Simulation summary

Calculations on Zn<sub>4</sub>CuNi<sub>5</sub> (P4/mmm) with DFT (r2SCAN) yield a real permittivity ε′ at 633 nm of -7.8 and an imaginary part of the relative permittivity at 633 nm of 15.
Calculations on InCuRhCa<sub>2</sub> (Imm2) with DFT (r2SCAN) yield a real permittivity ε′ at 633 nm of -3.7 and an imaginary part of the relative permittivity at 633 nm of 15.
With DFT (r2SCAN), we obtain for Ag<sub>2</sub>Mg<sub>3</sub>Ba<sub>2</sub> (C2/m) a real permittivity ε′ at 633 nm of -9.9 and an imaginary part of the relative permittivity at 633 nm of 12.
With r2SCAN+rVV10, we obtain for Bi<sub>2</sub>Mg<sub>2</sub>Y (P-3m1) a real permittivity ε′ at 633 nm of 11 and an imaginary part of the relative permittivity at 633 nm of 12.